compound  symmetry  system  functional  remark  weak-field ordinary Hall coefficient at 295 K with the magnetic field along the a axis [×10⁻¹⁰ m³/C]  295 K low-field ordinary Hall coefficient (B along c, electrons negative, holes positive) [×10⁻¹⁰ m³/C]  295 K ordinary Hall coeff. (low field, avg. over directions, − for electrons, + for holes) [×10⁻¹⁰ m³/C]
Ta3B2  P4/mbm  cell and coordinates from the r²SCAN meta-GGA  r²SCAN + SOC + Boltzmann transport with a constant mean free path  the same calculation in r2SCAN missed its lab check  2.82  1.64  2.43
PdTeI  P4_2/mmc  cell and coordinates from the r²SCAN meta-GGA  r²SCAN + Boltzmann transport with a constant relaxation time  this method missed its lab check on Hall coefficients for a constant mean free path; without dispersion, so weakly bound layers or chains may lie too far apart; so anisotropic that a polycrystal's value can lie far from the mean  -1.19  -116  -39.4